formula  symmetry  case  method  remark  result
tetragonal ZrO2:Lu,Ta (P42/nmc, 6.25% Lu and 6.25% Ta relative to all cations)  -  no applied stress, one SQS realization with cell contents Zr28Lu2Ta2O64  HSE06  not checked against measurements  shortest edge of the pseudocubic cell 5.080 Å; middle edge of the pseudocubic cell 5.086 Å; longest edge of the pseudocubic cell 5.213 Å
InGaZnO4 (IGZO)  P2/m  complex of fluorine on the oxygen site and interstitial fluorine, Ga and Zn ordered in rows, charge +2, spin 1, on the O site with 2 Ga and 2 Zn at a mean 1.99 Å, about C1 symmetry, nucleus: O with 1 Ga at 1.82 Å and 2 Zn at 2.10 to 2.13 Å, 5.79 Å from the atom with the most spin  HSE06  the defect's images may have set the spin's place  principal ¹⁷O hyperfine value (smallest in size) 15.2 MHz; principal ¹⁷O hyperfine value (middle in size) 15.4 MHz; principal ¹⁷O hyperfine value (largest in size) -103 MHz; core-polarization part of the isotropic ¹⁷O hyperfine coupling 34.4 MHz
dissociative electron attachment to gas-phase MgI(OH) yielding Mg(OH)⁻ + I  -  -  ωB97M-V//ωB97X-D3(BJ)  not checked against measurements  thermochemical threshold energy at 0 K 2.27 eV
Cl⁻ formation from gaseous SnFCl3 by electron-induced ion-pair dissociation, leaving SnFCl2⁺  -  -  CCSD(T)//ωB97X-D3(BJ)  not checked against measurements  thermochemical threshold energy at 0 K 9.10 eV
a free-standing (100) film of 6 cation layers cut from polar orthorhombic (Pca21) HfO2  -  polar axis c, at -3% biaxial strain, bare  r2SCAN+rVV10  not checked against measurements; the k-mesh can miss a band edge  electron affinity (from the bulk band edge, mean of both faces) 3.32 eV
quartz (silica)  P3221  boron on the silicon site, energetically preferred configuration in each charge state  r2SCAN  the supercell may bias an open shell's anisotropy; not checked against measurements  lowest principal value of the elastic dipole (positive if it expands the crystal) (charge 0) -3.3 eV; middle principal value of the elastic dipole (positive if it expands the crystal) (charge 0) -2.7 eV; highest principal value of the elastic dipole (positive if it expands the crystal) (charge 0) 2.0 eV
diamond cubic silicon  Fd-3m  complex of arsenic at a substitutional site and selenium at a substitutional site, charge +1, atom: As with 3 Si at 2.37 to 2.38 Å, part of the defect  r2SCAN ΔSCF  such values missed their lab check; one k-point can split like atoms by about 0.3 eV  core-level As 3d binding-energy shift (relative to As on Si's site at charge +1) -1.13 eV; initial-state part of the As 3d shift (relative to As on Si's site at charge +1) -1.18 eV; final-state (screening) part of the As 3d shift (relative to As on Si's site at charge +1) 0.05 eV
Sn-substituted perovskite CaTiO3 (6 Sn on Ti sites per 8 formula units)  -  single SQS cell clamped at its stress-free shape and volume, P21 space group, pseudocubic setting with a ≤ b ≤ c, one domain, T = 0 K  LDA  not checked against measurements; r2SCAN+rVV10 overestimates undoped CaTiO3's permittivity  permittivity between fields of ±1 MV/cm (along a) 38.4; polarization induced by 1 MV/cm (along a, in the stiffer sense) 2.61 μC/cm²; energy density stored at 1 MV/cm (along a, in the stiffer sense) 1.27 J/cm³; polarization induced by 1 MV/cm (along a, in the softer sense) 4.01 μC/cm²; energy density stored at 1 MV/cm (along a, in the softer sense) 2.37 J/cm³